1. ordered Mg1.5Zn4.5Al [Immm]: DFT-PBEsol lowest zone-center optical phonon frequency (negative if imaginary) 34.91 1/cm
2. ullmannite-type IrBiSe: r²SCAN+D3(BJ)-ATM cell volume per atom 21.1 A^3/atom
3. hafnium antimonide (Hf3Sb) [P1], bismuth substituting for antimony (BiSb), 1 in 8: DFT-r2SCAN ΔE_sub 1.16 eV
4. Au2ZnGa2 intermetallic [P63/mmc]: HISS density of states N(E) averaged over approximately EF ± 0.4 eV 0.298 states/eV per atom